First-principles data

| formula | symmetry | theory | result |
|---|---|---|---|
| IrIn | C2/m, monoclinic | r²SCAN | unscreened plasma energy of free electrons 3.77 eV; least unscreened plasma energy over polarisations 2.27 eV; lowest plasmon 12.87 eV; plasmonic quality −ε1/ε2 at 633 nm 0.09; sunlight absorbed by an opaque piece 43 %; daylight through a 10 nm film 27 % |
| MgPd₆In₅ | Cmmm, orthorhombic | r²SCAN | unscreened plasma energy of free electrons 7.27 eV; least unscreened plasma energy over polarisations 7.14 eV; lowest plasmon 11.67 eV; plasmonic quality −ε1/ε2 at 633 nm 1.7; sunlight absorbed by an opaque piece 27 %; daylight through a 10 nm film 58 % |
| LaPt₂GeSb | P2₁/m, monoclinic | r²SCAN | unscreened plasma energy of free electrons 4.38 eV; least unscreened plasma energy over polarisations 3.20 eV; lowest plasmon 12.83 eV; sunlight absorbed by an opaque piece 47 %; daylight through a 10 nm film 32 %; width of hyperbolic range 0.00 eV |
| Sr₅Au₂N₂ | C2/m, monoclinic | r²SCAN+rVV10 | unscreened plasma energy of free electrons 1.78 eV; least unscreened plasma energy over polarisations 1.50 eV; lowest plasmon 9.58 eV; sunlight absorbed by an opaque piece 63 %; daylight through a 10 nm film 47 %; width of hyperbolic range 0.00 eV |